Task: estimate the r2SCAN meta-GGA result for CeAlSi2 (space group P-3m1, trigonal) (remark: the magnetic order is undecided).
Answer: total magnetic moment per atom 0.25 μB per atom

Task: estimate the r2SCAN meta-GGA result for double perovskite Ba2YBiO6 (space group Fm-3m).
Answer: total magnetic moment per atom 0.00 μB per atom

Task: estimate the r²SCANh result for Ca2BiCl (space group R-3m, rhombohedral).
Answer: total magnetic moment per atom 0.00 μB per atom

Task: estimate the r2SCAN meta-GGA result for MgSnF6 (space group Fm-3m, cubic).
Answer: total magnetic moment per atom 0.00 μB per atom

Task: estimate the r²SCAN+rVV10 result for alpha-CsPbI3 (space group Pm-3m, cubic).
Answer: total magnetic moment per atom 0.00 μB per atom

Task: estimate the r2SCAN meta-GGA result for Na2Mg(CO3)2 (space group R-3m).
Answer: total magnetic moment per atom 0.00 μB per atom

Task: estimate the r²SCAN+D4 result for ScOBr (space group C2/m, monoclinic).
Answer: total magnetic moment per atom 0.00 μB per atom

Q: What does r2SCAN meta-GGA give for Cr3GaN (space group P-4m2)?
A: The total magnetic moment per atom is 0.00 μB per atom.